- CdCo2F6 in P-31m: HSE06 net magnetization 0.67 μB/atom
- Ag₄MnCoAl₂S₈ in C2: HSE06 net magnetization 0.38 μB/atom